{"formula": "Li4TbHo3Te8", "sg": "R-3m", "xc": "HSE06", "remark": "4f levels left out", "calculated E_gap [eV]": 1.55}
{"formula": "Cs₃Ca₂I₇", "sg": "I4/mmm", "xc": "r2SCAN+rVV10", "calculated E_gap [eV]": 4.08}
{"formula": "C6H13N3O9S2", "sg": "P-1", "xc": "HSE06", "calculated E_gap [eV]": 4.51}
{"formula": "C₆H₆ClNO₂S", "sg": "Cc", "xc": "HSE06", "calculated E_gap [eV]": 5.01}